| Compound | Case | Method | Remark | E_a (relative to the adsorbed state) [eV] | Apparent activation energy (TS relative to the separated reactants) [eV] | ΔE‡_rev [eV] |
|---|---|---|---|---|---|---|
| Si(111) surface with its remaining dangling bonds terminated by H | reaction GeH4(g) → GeH3* + H* (dissociative adsorption) at two neighbouring top atoms (bare Si and bare Si), 1.15 nm² slab cell | rev-vdW-DF2//r2SCAN+rVV10 | r2SCAN+rVV10 missed its lab check on barriers | 0.10 | -0.31 | 2.33 |